First-principles data

Within r²SCAN, Hf3HF11 in #72 (remark: without LO-TO splitting) is found to have a maximum zone-center phonon frequency (no LO-TO splitting) of 1074 1/cm.